## near-interfacial oxygen vacancy in the Al2O3/Al0.25Ga0.75N(0001) system, 3.6 Å into the amorphous Al2O3 from interface 1, the Ga face, (0001), of Al0.25Ga0.75N against Al2O3, at a site bonded to 3 Al
HISS results
remark: one site in one model; a metastable level in HSE06; includes a wider rearrangement of the stack; not converged with the cell's size; the same calculation in HSE06 missed its lab check
+1/0 CTL relative to the Al0.25Ga0.75N VBM: 3.71 eV

## dangling bond on an N atom bonded to two Ga and one Al, near Si3N4/polar-Al0.25Ga0.75N interfaces, 1.1 Å into the Al0.25Ga0.75N from interface 2, the N face, (000-1), of Al0.25Ga0.75N against Si3N4
r²SCAN results
remark: one site in one model; the same calculation in HSE06 failed its lab check on Si and SiC
0/-1 CTL relative to the Al0.25Ga0.75N VBM: 1.02 eV